First-principles data

MnSb<sub>4</sub>Se<sub>7</sub> (C2/m, monoclinic), As-on-Se substitution (next to 1 Mn and 3 Sb), 1 in 21 / PBEsol+DMFT (remark: not the ground state) / largest long-lived d-shell local moment in the paramagnetic state: 4.744 Bohr magnetons / largest instantaneous d-shell magnetic moment: 4.772 Bohr magnetons
FeRuScTa (F-43m, cubic), Nb-on-Ta substitution, 1 in 8 / PBEsol+DMFT / largest long-lived d-shell local moment in the paramagnetic state: 0.169 Bohr magnetons / largest instantaneous d-shell magnetic moment: 1.739 Bohr magnetons
eta-Fe<sub>5</sub>Si<sub>3</sub> / PBEsol+DMFT / largest long-lived d-shell local moment in the paramagnetic state: 1.060 Bohr magnetons / largest instantaneous d-shell magnetic moment: 1.990 Bohr magnetons
Co<sub>3</sub>Hf<sub>2</sub>Mn (R-3m, rhombohedral) / PBEsol+DMFT / largest long-lived d-shell local moment in the paramagnetic state: 1.753 Bohr magnetons / largest instantaneous d-shell magnetic moment: 2.542 Bohr magnetons
Fe<sub>2</sub>HfO<sub>6</sub>Pb (Pmn2<sub>1</sub>, orthorhombic) / PBEsol+DMFT (remark: not the ground state) / largest long-lived d-shell local moment in the paramagnetic state: 4.702 Bohr magnetons / largest instantaneous d-shell magnetic moment: 4.730 Bohr magnetons
Ti3GaCN (P-3m1), neutral Ti vacancy (next to 6 N), 48-atom cell / PBEsol+DMFT / largest long-lived d-shell local moment in the paramagnetic state: 0.113 Bohr magnetons / largest instantaneous d-shell magnetic moment: 1.537 Bohr magnetons
AuRuTa (I4mm, tetragonal) / PBEsol+DMFT / largest long-lived d-shell local moment in the paramagnetic state: 0.115 Bohr magnetons / largest instantaneous d-shell magnetic moment: 1.488 Bohr magnetons / ratio of the quasiparticle effective mass to the band mass: 1.129
Ni<sub>4</sub>P<sub>2</sub>Sr (P4<sub>2</sub>/mnm, tetragonal), (0 0 1) face, 3.5 Å film / PBEsol+DMFT / largest long-lived d-shell local moment in the paramagnetic state: 0.176 Bohr magnetons / largest instantaneous d-shell magnetic moment: 0.988 Bohr magnetons / ratio of the quasiparticle effective mass to the band mass: 1.586
Co2PtNi3 (Amm2), (010) surface, 3.9 Å film / PBEsol+DMFT / largest long-lived d-shell local moment in the paramagnetic state: 1.858 Bohr magnetons / largest instantaneous d-shell magnetic moment: 1.970 Bohr magnetons
6H-BaFeO<sub>3</sub> (P6<sub>3</sub>/mmc, hexagonal), Ag-on-Fe substitution (site 1 of 2), 1 in 6 / PBEsol+DMFT / largest long-lived d-shell local moment in the paramagnetic state: 4.501 Bohr magnetons / largest instantaneous d-shell magnetic moment: 4.554 Bohr magnetons
N<sub>4</sub>Ti<sub>3</sub>V<sub>2</sub> (C2/m, monoclinic) / PBEsol+DMFT / largest long-lived d-shell local moment in the paramagnetic state: 0.132 Bohr magnetons / largest instantaneous d-shell magnetic moment: 1.804 Bohr magnetons / ratio of the quasiparticle effective mass to the band mass: 1.239
O<sub>6</sub>RuSr<sub>2</sub>Zn (I4/m, tetragonal), neutral missing O atom (6-fold site), 40-atom cell / PBEsol+DMFT / largest long-lived d-shell local moment in the paramagnetic state: 2.246 Bohr magnetons / largest instantaneous d-shell magnetic moment: 2.589 Bohr magnetons
Br<sub>6</sub>MgMn (P-1, triclinic) / PBEsol+DMFT / largest long-lived d-shell local moment in the paramagnetic state: 3.437 Bohr magnetons / largest instantaneous d-shell magnetic moment: 3.635 Bohr magnetons
ruthenium diselenide (RuSe<sub>2</sub>) (C2/m, monoclinic) / PBEsol+DMFT / largest long-lived d-shell local moment in the paramagnetic state: 0.017 Bohr magnetons / largest instantaneous d-shell magnetic moment: 1.486 Bohr magnetons
CdI<sub>4</sub>V (C2/m, monoclinic), freestanding sheet, 1 layer / PBEsol+DMFT / largest long-lived d-shell local moment in the paramagnetic state: 3.029 Bohr magnetons / largest instantaneous d-shell magnetic moment: 3.121 Bohr magnetons
sodium ferrite (NaFeO<sub>2</sub>) (Pc, monoclinic), F-on-O substitution (site 2 of 2), 1 in 16 / PBEsol+DMFT / largest long-lived d-shell local moment in the paramagnetic state: 4.700 Bohr magnetons / largest instantaneous d-shell magnetic moment: 4.728 Bohr magnetons